Calculated properties

Formula	Symmetry	Case	Method	Remark	Result
amorphous 4:1:1 indium-gallium-zinc oxide	-	In atom (bonded to 5 O; 2.67 Å from the defect) at interstitial H (charge +1; as a hydroxyl; nearest metals Ga at 2.4 Å, In at 2.7 Å, In at 2.7 Å, Ga at 2.9 Å and Ga at 3.1 Å)	LAK on r2SCAN geometries	such values missed their lab check, which had only other elements; a learned potential made the glass	quadrupole coupling constant C_Q of ¹¹⁵In 372 MHz
Y,Ge-codoped t-ZrO2 (P42/nmc) with 6.25% Y and 3.12% Ge on the cation sublattice and 1.56% of O sites vacant for charge compensation	-	stress-free, one quasi-random Zr29Y2GeO63 cell	r2SCAN+rVV10	not checked against measurements	mean optical dielectric constant 5.00
4H-SiC	P63mc	Si on C's site next to interstitial H, 4H polytype, charge 0, spin 1/2, on the hexagonal site of C, about Cs symmetry, nucleus: Si with 1 H at 1.84 Å, 3 C at 1.87 to 1.88 Å and 1 Si at 2.18 Å, 1.84 Å from the atom with the most spin	r2SCAN on HSE06 geometries	this charge is never the stable one	atomic spin population (Voronoi partitioning) 0.099 electrons
the reaction Ir(C2H4)2(acac)* → Ir(C2H4)(acac)* + C2H4* on Ir(211)	-	acac: acetylacetonate	optB88-vdW//rev-vdW-DF2	the same calculation in rev-vdW-DF2 missed its lab check; it probably has a faster way to split; DFT didn't follow the whole path	E_TS − E_IS, with the adsorbed reactant as initial state 0.14 eV; E_a,app (from the gas-phase reactant) -2.95 eV
wurtzite AlN doped with 8.33% La on the cation sites	-	stress-free, one quasi-random Al44La4N48 cell, uniform polarization reversal through the layered hexagonal structure	LDA	not checked against measurements	energy barrier for polarization reversal 230.0 meV per formula unit; reaction energy of polarization switching, E_final − E_initial, without dopant rearrangement 1.0 meV per formula unit; ½ΔP on switching, c-axis component 128.2 μC cm⁻²
bixbyite indium oxide	-	Re_In, in its lowest form at each charge	r²SCAN	not checked against measurements	relaxation volume in charge state +3 with the Fermi level at the valence band maximum 1.9 Å^3; relaxation volume in charge state +3 with the Fermi level at the conduction band minimum 18.1 Å^3
pristine Cu(111) against a methylated amorphous SiO2 model of SiOCH bearing 2.8 Si-CH3 and 1.4 OH groups per nm²	-	initial uptake of AlCl3 after the inhibitor (dimethylamino)trimethylsilane (100 Pa; a layer with a one-molecule gap in each cell wherever it stays, which leaves SiOCH with none), precursor at 10 Pa	transition-state theory on r2SCAN+rVV10 (no better than guessing on published processes)	this method missed its lab check on sticking probabilities; first steps on ideal surfaces, not a film's selectivity; one patch of a glass that a learned potential made; the limits are for a further step that takes 1 s or no time; the slab may have a lower form; this approach missed its lab check on selectivity; uptake on Cu(111) may be too high	lower limit of log10 r_uptake(Cu(111)) − log10 r_uptake(SiOCH) at 250 °C -1.7; lower limit of log10 r_uptake(Cu(111)) − log10 r_uptake(SiOCH) at 350 °C -3.8; log10(uptake rate on Cu(111) / uptake rate on SiOCH) at 250 °C, upper limit 0.0; log10(uptake rate on Cu(111) / uptake rate on SiOCH) at 350 °C, upper limit 0.1
Si(110) with a single hydrogen atom chemisorbed on each first-layer silicon atom	-	etch step (*Si)(*SiH)2SiH + H2O(g) + H2O(g) → (*Si)(*SiH)2Si(OH) + H2(g) + H2O(g) (H2O replacing H, with a second H2O as the proton's relay), 1.25 nm² cell	HSE06-D3(BJ)//r2SCAN+rVV10	its k-points omit Γ, so the gap may be too wide	E_LUMO of the reacted slab (E_vac = 0, any gas product removed) -3.11 eV
interstitial H near the interface of amorphous HfO2 on amorphous InGa3Zn2O8	-	1.4 Å into the amorphous InGa3Zn2O8 from interface 1, bonded to 1 O at charge +1, bonded to 1 In + 1 Zn at charge -1	TASK	one site in one model; one charge is only metastable; the glass itself may hold the carrier; includes a wider rearrangement of the stack; the same calculation in HSE06 missed its lab check	defect level (+1/-1) above E_V of a-InGa3Zn2O8 2.85 eV
cubic Mo (molybdenum)	Im-3m	Mo-site Mn impurity at the screw dislocation (b = 1/2⟨111⟩), Burgers vector 1/2⟨111⟩, line along ⟨111⟩, one defect per 8.1 Å of line	RPBE on PBEsol geometries	the same calculation in r2SCAN missed its lab check in other metals	E_b to the dislocation, positive if attractive 0.37 eV
second transition state in the aqueous cleavage of the Si-H bond of Si(SiH3)3-H (a cluster model of silicon) by water	-	3 further explicit waters, in pure water, associative path; at this point: Si-H breaks and 2 H transfers	ωB97M-V/SMD//B3LYP-D4	-	Si(central)–H(leaving) Wiberg index 0.42; intrinsic atomic orbital partial charge on the central silicon atom 0.47 e; IAO atomic charge on the departing H atom -0.31 e
gas-phase dissociative electron attachment e⁻ + ZnMe(Me-amd) → Zn(Me-amd) + CH3⁻	-	Me-amd: N,N'-dimethylacetamidinato	PBE0-D3(BJ)//ωB97X-D3(BJ)	not checked against measurements	thermodynamic threshold energy at 0 K 3.13 eV
monoclinic hafnium oxide	-	Si_Hf, charge -2, no free-carrier scattering, 1e20 defects/cm³	PBEsol (partly with r2SCAN force constants) + T-matrix and Boltzmann transport	the same calculation in r2SCAN missed its lab check on dopants that give free carriers; the host's anharmonic force constants fit less well than usual	mode-averaged phonon scattering rate at 1.5 THz due solely to defect-induced mass disorder 0.75 ns⁻¹; mode-averaged phonon scattering rate at 2 THz due solely to defect-induced mass disorder 2.3 ns⁻¹; mode-averaged phonon scattering rate at 3 THz due solely to defect-induced mass disorder 12 ns⁻¹; mode-averaged phonon scattering rate at 4 THz due solely to defect-induced mass disorder 38 ns⁻¹; mode-averaged phonon scattering rate at 6 THz due solely to defect-induced mass disorder 51 ns⁻¹; mode-averaged phonon scattering rate at 8 THz due solely to defect-induced mass disorder 20 ns⁻¹
sinoite (disilicon dinitride oxide)	-	H_i, net spin 0 μB at charge +1 and 1 μB at charge 0	HSE06	a lower electronic state was found; one charge is never the lowest (negative U); one vibration describes it poorly; from an extrapolated curve; such values missed their lab check	Huang–Rhys S of the final charge state 0 after a vertical transition at the geometry of charge state +1 49
cubic diamond (carbon)	-	C_i-C_i complex, charge +1, C2h symmetry, local vibrational mode: the highest of 5 found about its light atoms, shared by the defect's C and C	HSE06 at r2SCAN's lattice	the defect has a further local mode, which wasn't calculated	ω_harm 1988 cm^-1
cleavage of free GeFBr2⁺ into GeFBr and Br with the charge retained on the Br fragment	-	-	ωB97M-V//ωB97X-D3(BJ)	not checked against measurements	dissociation energy at 0 K 4.34 eV